First-principles data

silver bifluoride (11-20) surface (space group R-3m), 5.5 Å thick layer
functional: PBEsol
distance between the top and bottom atomic planes of the slab: 3.570 angstrom
minimum interatomic distance: 1.138 angstrom

HInO₂ (100) surface (space group Pmn2₁), 13.3 Å thick layer
functional: PBE
distance between the top and bottom atomic planes of the slab: 12.05 angstrom
minimum interatomic distance: 1.020 angstrom

Ca2OsH6 (space group Fm-3m), (111) surface, 8.3 Å film
functional: PBEsol
distance between the top and bottom atomic planes of the slab: 6.176 angstrom
minimum interatomic distance: 1.718 angstrom

fluorite-type titanium hydride (111) surface, 10.2 Å thick layer
functional: PBE
distance between the top and bottom atomic planes of the slab: 9.426 angstrom
minimum interatomic distance: 1.897 angstrom

α-ScHO₂ (010) surface, 4.9 Å thick layer
functional: PBE
distance between the top and bottom atomic planes of the slab: 3.483 angstrom
minimum interatomic distance: 0.990 angstrom

Hf₂CH (10-10) surface (space group R-3m), 5.7 Å thick layer
functional: PBEsol
distance between the top and bottom atomic planes of the slab: 4.481 angstrom
minimum interatomic distance: 2.067 angstrom

MoSi2-type AlAu2 (space group I4/mmm), (001) surface, 8.8 Å film
functional: PBEsol
remark: doubtful
distance between the top and bottom atomic planes of the slab: 7.236 angstrom

Si₂CGe (11-20) surface (space group R3m), 6.7 Å thick layer
functional: PBEsol
distance between the top and bottom atomic planes of the slab: 6.704 angstrom
minimum interatomic distance: 1.829 angstrom

Li₃Ga₂ (0001) surface (space group R-3m), 13.8 Å thick layer
functional: r2SCAN
distance between the top and bottom atomic planes of the slab: 12.49 angstrom

LiAgH₃ (11-20) surface (space group R3c), 10.0 Å thick layer
functional: PBE
distance between the top and bottom atomic planes of the slab: 9.839 angstrom
minimum interatomic distance: 1.687 angstrom

fluorite-type LaH2 (space group Fm-3m), (110) surface, 9.9 Å film
functional: PBEsol
distance between the top and bottom atomic planes of the slab: 7.837 angstrom
minimum interatomic distance: 2.289 angstrom

LiCuHBr (11-20) surface (space group R3m), 5.6 Å thick layer
functional: PBE
distance between the top and bottom atomic planes of the slab: 4.157 angstrom
minimum interatomic distance: 1.551 angstrom

lithium nitride hydride (001) surface (space group I4₁/a), 12.3 Å thick layer
functional: r2SCAN
distance between the top and bottom atomic planes of the slab: 11.55 angstrom
minimum interatomic distance: 1.846 angstrom

rock-salt sodium hydride (110) surface, 11.9 Å thick layer
functional: r2SCAN
distance between the top and bottom atomic planes of the slab: 10.02 angstrom
minimum interatomic distance: 2.288 angstrom

tetragonal stannous fluoride (101) surface, 8.6 Å thick layer
functional: PBEsol
distance between the top and bottom atomic planes of the slab: 7.357 angstrom

ZrGaH3 (space group Cmcm), (001) surface, 10.9 Å film
functional: PBEsol
remark: doubtful: the cells may differ in a second way, such as a distortion that only some of them made, so their differences needn't come from the stated change
distance between the top and bottom atomic planes of the slab: 10.19 angstrom
minimum interatomic distance: 1.864 angstrom

LiHg₃ (0001) surface (space group P6₃/mmc), 9.6 Å thick layer
functional: r2SCAN
distance between the top and bottom atomic planes of the slab: 7.451 angstrom

clinocervantite (antimony tetroxide), (001) slab, 14.3 Å thick layer
functional: PBEsol
distance between the top and bottom atomic planes of the slab: 13.63 angstrom

cristobalite silica (100) surface (space group P4₁2₁2), 10.1 Å thick layer
functional: PBEsol
remark: doubtful
distance between the top and bottom atomic planes of the slab: 9.544 angstrom

TiCrH (space group Amm2), (110) surface, 6.2 Å film
functional: PBEsol
remark: doubtful
distance between the top and bottom atomic planes of the slab: 5.305 angstrom
minimum interatomic distance: 1.713 angstrom

alpha-magnesium hydride (100) surface, 11.3 Å thick layer
functional: PBE
distance between the top and bottom atomic planes of the slab: 11.04 angstrom
minimum interatomic distance: 1.881 angstrom

strontium hydride (111) surface (space group Fm-3m), 10.2 Å thick layer
functional: PBE
distance between the top and bottom atomic planes of the slab: 8.393 angstrom
minimum interatomic distance: 2.508 angstrom

cubic RbBH4 (space group F-43m), (001) surface, 10.4 Å film
functional: PBE
distance between the top and bottom atomic planes of the slab: 8.460 angstrom
minimum interatomic distance: 1.231 angstrom

α-calcium hydride (010) surface, 7.1 Å thick layer
functional: PBEsol
distance between the top and bottom atomic planes of the slab: 5.931 angstrom
minimum interatomic distance: 2.116 angstrom

Mg₂CdHg₂S₅ (100) surface (space group I-4m2), 8.2 Å thick layer
functional: LDA
remark: doubtful: the cells may differ in a second way, such as a distortion that only some of them made, so their differences needn't come from the stated change
distance between the top and bottom atomic planes of the slab: 7.440 angstrom

TaVH (space group Fdd2), (010) surface, 6.8 Å film
functional: PBE
distance between the top and bottom atomic planes of the slab: 6.288 angstrom
minimum interatomic distance: 1.746 angstrom

rock-salt potassium chloride (110) surface, 6.8 Å thick layer
functional: PBE
distance between the top and bottom atomic planes of the slab: 4.412 angstrom
minimum interatomic distance: 3.103 angstrom

calcium nitride hydride (10-10) surface (space group P-3m1), 12.0 Å thick layer
functional: PBEsol
distance between the top and bottom atomic planes of the slab: 10.40 angstrom
minimum interatomic distance: 2.249 angstrom

NaLiH₄N₂ (010) surface (space group Fdd2), 6.3 Å thick layer
functional: PBEsol
distance between the top and bottom atomic planes of the slab: 6.666 angstrom
minimum interatomic distance: 1.030 angstrom

rock-salt LiCl (space group Fm-3m), (001) surface, 10.1 Å film
functional: PBEsol
distance between the top and bottom atomic planes of the slab: 7.747 angstrom

CaGaGeH (space group P3m1), (11-20) surface, 4.2 Å film
functional: PBE
distance between the top and bottom atomic planes of the slab: 4.263 angstrom
minimum interatomic distance: 1.712 angstrom

beta-gallium oxide (110) surface, 9.0 Å thick layer
functional: PBE
distance between the top and bottom atomic planes of the slab: 8.252 angstrom